When CaU2WO10 (space group P1) is calculated with r2SCAN, the formation energy per atom is -2.99 eV/atom.
We ran PBEsol on NaIn2AlF6 (space group Fm-3m) and found that its formation energy per atom is -2.63 eV/atom.